Simulation summary

| Compound | Symmetry | System | Theory | Result |
|---|---|---|---|---|
| Hf4CN | Cmmm, #65 | - | DFT (PBEsol) | formation energy from the elements -1.01 eV/atom |
| La2NiAs2 | I4/mmm, #139 | - | DFT (PBEsol) | formation energy from the elements -0.97 eV/atom |
| ScCuCoGa | F-43m | - | SevenNet-0 (machine-learned potential) | aggregate compressional wave velocity V_P 4.415 km/s; polycrystalline transverse sound velocity 1.315 km/s; Debye characteristic temperature from elastic data 184.8 K |
| GeSb2Se4 | R-3m | -0.75% uniaxial strain along [0001] | HSE06 hybrid DFT | computed electronic band gap 0.37 eV |